Calculated properties

r²SCAN molecular dynamics gives the recoil ejection of O from the surface of rearranged form of bare monoclinic HfO2(001) (kick 25° from the outward normal at a random open azimuth to the O atom, which has 2 O-Hf bonds to the surface and is outermost, 1.06 nm² cell at 0 K, one trajectory after a recoil of 10.83 eV) a restoring force on the oxygen atom at t = 5.72 fs of 5.82 eV/Å, a restoring force on the oxygen atom at t = 11.59 fs of 5.78 eV/Å, a restoring force on the oxygen atom at t = 20.64 fs of 2.15 eV/Å, a restoring force on the oxygen atom at t = 31.98 fs of 1.38 eV/Å, a restoring force on the oxygen atom at t = 45.75 fs of 0.67 eV/Å and a restoring force on the oxygen atom at t = 64.02 fs of 0.26 eV/Å.